{"formula": "NbFe", "sg": "Cmmm", "xc": "DFT-PBEsol", "remark": "not the ground state", "magnetization M [μB/atom]": 0.76}
{"formula": "Ag-Co compound AgCo", "sg": "P-6m2", "xc": "DFT-PBE", "magnetization M [μB/atom]": 0.87}
{"formula": "sodium manganese chloride (Na2MnCl4)", "sg": "Pbam", "xc": "LDA+U", "magnetization M [μB/atom]": 0.71}
{"formula": "neodymium selenide (NdSe)", "sg": "Fm-3m", "case": "at the lattice parameters of NdTe", "xc": "DFT-PBE", "magnetization M [μB/atom]": 1.92}
{"formula": "Fe5Si3", "sg": "P63/mcm", "case": "-3.6% biaxial strain in the (0001) plane", "lab value": "unstrained Fe5Si3 (D8_8 (Mn5Si3 type), P63/mcm): saturation moment per atom = 0.606 μB (0 K)", "xc": "DFT-PBE", "magnetization M [μB/atom]": 0.79}
{"formula": "MnZnSe2", "sg": "R3m", "xc": "DFT-PBEsol", "remark": "not the ground state", "magnetization M [μB/atom]": 1.25}
{"formula": "GeMnO3 ilmenite", "case": "under an applied pressure of 20 GPa", "xc": "WC", "magnetization M [μB/atom]": 0.00}
{"formula": "Co-Cu compound Co2Cu", "sg": "I4/mcm", "case": "under an applied pressure of 3 GPa", "xc": "DFT-PBE", "magnetization M [μB/atom]": 1.12}
{"formula": "nickel zinc oxide (NiZn5O6)", "sg": "P3m1", "xc": "DFT-PBEsol", "magnetization M [μB/atom]": 0.17}
{"formula": "lithium cobalt nickel carbide (Li2Co3Ni3C2)", "sg": "P-4m2", "xc": "RPBE", "magnetization M [μB/atom]": 0.14}
{"formula": "TaCo", "sg": "P-6m2", "xc": "DFT-PBEsol", "magnetization M [μB/atom]": 0.44}
{"formula": "vanadium molybdenum oxide (VMoO5)", "sg": "P4/n", "case": "+1.2% (001) biaxial strain", "xc": "rev-vdW-DF2", "magnetization M [μB/atom]": 0.09}
{"formula": "Cr-Fe-Ni compound Cr6FeNi", "sg": "Pm-3", "xc": "DFT-r2SCAN", "magnetization M [μB/atom]": 0.48}
{"formula": "manganese bismuth sulfide (MnBi2S4)", "sg": "R-3m", "xc": "optB88-vdW", "magnetization M [μB/atom]": 0.71}
{"formula": "cadmium manganese selenide (CdMnSe2)", "sg": "Pm", "case": "+1% (100) biaxial strain", "xc": "PBE0", "magnetization M [μB/atom]": 0.00}
{"formula": "ruthenium palladium cobalt silicide (RuPd2Co3Si3)", "sg": "Amm2", "xc": "DFT-r2SCAN", "magnetization M [μB/atom]": 0.42}
{"formula": "magnesium iron fluoride (Mg3FeF8)", "sg": "Cmmm", "case": "applied [010]–[100] shear of +5.4%", "xc": "TPSS", "magnetization M [μB/atom]": 0.33}
{"formula": "Co-Fe-Al compound Co2FeAl", "sg": "Fm-3m", "lab value": "saturation moment per atom = 1.32 μB (L2_1, 4 K)", "xc": "DFT-PBE", "magnetization M [μB/atom]": 1.24}
{"formula": "Fe-Ni-Zn-Sn compound FeNiZnSn", "sg": "P4mm", "xc": "DFT-PBEsol", "magnetization M [μB/atom]": 0.62}
{"formula": "tungsten molybdenum vanadium sulfide (WMo2VS8)", "sg": "P3m1", "case": "+1.5% (0001) biaxial strain", "xc": "DFT-PBE", "magnetization M [μB/atom]": 0.06}
{"formula": "monoclinic CuMnO2", "case": "+1.5% [010] uniaxial strain, lateral dimensions fixed", "xc": "DFT-PBEsol", "magnetization M [μB/atom]": 1.00}
{"formula": "chromium manganese arsenide (CrMnAs2)", "sg": "P-3m1", "xc": "DFT-PBE", "magnetization M [μB/atom]": 1.32}
{"formula": "Ti-Ag compound Ti2Ag", "sg": "P63/mmc", "case": "at the lattice parameters of Ti2Ga", "xc": "DFT-PBE", "magnetization M [μB/atom]": 0.54}
{"formula": "zinc chromium iron oxide (Zn2CrFeO5)", "sg": "P63/mmc", "xc": "DFT-r2SCAN", "magnetization M [μB/atom]": 0.89}